First-principles data

Mo3WSe12 (P-1) by r²SCAN → density of states N(E) averaged over approximately EF ± 0.4 eV 0.431 states/eV per atom